wurtzite AlN [P63mc], Sc on Al's site, neutral / r2SCAN meta-GGA / on-site spring constant k$_{min}$ of scandium in the most compliant direction: 18.8 eV/Å² / middle eigenvalue of the on-site force-constant matrix of Sc: 24.4 eV/Å² / maximum principal value of the onsite force-constant tensor Φ$_{ii}$ of the scandium atom: 24.4 eV/Å²